DFT results

[HSE] rutile titanium dioxide(001), 7.4-Å-thick slab: calculated band gap = 3.1 eV [measured: bulk TiO2 (rutile, P42/mnm): band gap 3.0 eV]
[r²SCAN] cesium peroxide (CsO) (Immm): reciprocal of the direction-averaged inverse hole effective mass = 1.693 mₑ
[r²SCAN] Nb₂VSn intermetallic (Ama2): cell volume per atom = 18 A^3/atom
[HSE06@PBE] GaAl5N6 (R3), neutral H interstitial, 48-atom cell: calculated largest energy gap near the Fermi level = 3.380 eV, calculated energy gap between occupied and unoccupied states = 1.092 eV, total magnetization of the cell = 0.997 Bohr magnetons, largest on-site spin moment = 0.200 Bohr magnetons
[WC] TlSe-type indium monotelluride(100), 12.9-Å-thick slab: VBM depth below vacuum = 5.0 eV
[GGA-PBE] monoclinic AlGaO₃: E_mix (ref. Ga₂O₃ and Al₂O₃, both C2/m) = 18.02 meV atom⁻¹
[PET-OMat-S (machine-learned potential)] lithium molybdenum aluminum oxide (Li₃Mo₂AlO₆) (C2/m): lowest zone-center optical phonon frequency (negative if imaginary) = 140.8 cm-1
[r²SCAN+D4] Ga₃Al₂PAs₄ (R3m), S_As center (site 4 of 4), 25% S doping (remark: doubtful): total magnetization of the cell = 0.079 Bohr magnetons, largest on-site spin moment = 0.029 Bohr magnetons
[r²SCAN] calcium hexaboride (CaB₆) (Pm3̄m): formation energy from the elements = -0.5 eV/atom [measured: formation enthalpy -28.6 kcal/mol, or -0.177 eV/atom (298 K)]
[GGA-PBE] Li3Al2 (R-3m), (0001) surface, 4.7 Å film: specific surface energy = 0.8 J/m²
[GGA-PBE] cobalt monoboride (CoB), (100)-cut slab, ~8 Å thick, outermost Co replaced by Ni: vacuum work function = 4.5 eV
[AM05] tungsten molybdenum oxide (WMoO₄), 2D sheet: VBM depth below vacuum = 6.4 eV
[rev-vdW-DF2] indium gallium selenide (InGaSe₂) (P3m1), Ga_In× center (site 3 of 3), 36-atom simulation cell, with respect to the elemental phases: E_f = -0.2 eV
[GGA-PBEsol] As₄Te₃Se₃, 2D sheet (remark: doubtful): electron affinity χ = 3.7 eV
[GGA-PBEsol] Mg4ZnO5 (C2/m): reciprocal of the direction-averaged inverse hole effective mass = 1.216 mₑ, arithmetic mean of the Voigt and Reuss shear moduli = 112.2 GPa, Young's modulus (Voigt–Reuss–Hill average) = 274.5 GPa, ν_VRH = 0.224, longitudinal acoustic velocity (polycrystalline average) = 8.580 km s⁻¹
[GGA-PBEsol] tantalum vanadium oxide (TaVO₄) (Cmmm), (100) facet, 9.8-Å-thick slab: vacuum work function = 4.2 eV
[HSE06@PBE] platinum zinc oxide (PtZnO₂) (P4/nmm), 2D sheet, 1 ML: calculated direct band gap = 2.760 eV
[LDA] AlSi2TaO8 (I-4m2), neutral O interstitial, 24-atom cell, from the pure elements: E_f = 1.8 eV
[GGA-PBE] Ga3ScAl2N6 (P31m), neutral N vacancy (next to 1 Al and 3 Ga), 36-atom cell (remark: doubtful): total magnetization of the cell = 0.076 Bohr magnetons, largest on-site spin moment = 0.009 Bohr magnetons
[GGA-PBEsol] TiFe intermetallic, (110)-cut slab, ~12 Å thick, outermost Fe replaced by Ru: near-Fermi-level density of states (DOS, window half-width ≈ 0.2 eV) = 0.626 states/eV per atom
[GGA-PBE] Cd₂SSe(112̄0) (P3m1), 6.4-Å-thick slab: calculated direct band gap = 1.836 eV
[HSE03] Mo2TeS3, sheet: calculated band gap = 1.8 eV
[GGA-PBEsol] Al, (0001) film, about 7 Å thick, with Co for the outermost Al: vacuum work function = 4.8 eV
[r²SCAN] Heusler LiAg2Sn (Fm-3m), In substituting for Sn, 1 in 8: near-Fermi-level density of states (DOS, window half-width ≈ 0.4 eV) = 0.234 states/eV per atom